Computed values

With r²SCAN, we obtain for the N_i defect in aluminum nitride (net magnetization 0 μB (q = +3), 1 μB (q = +2)) (remark: one charge would lose its carrier to a band; this method missed its lab check) a (+3/+2) charge transition level above the VBM of -0.48 eV and a (+3/+2) charge transition level below the CBM of 5.39 eV.